Calculated properties

[DFT (LDA)] rhombohedral ZnBeSeTe in R3m: theoretical bandgap = 1.71 eV
[DFT (PBE)] InSbTe3, sheet: theoretical bandgap = 0.00 eV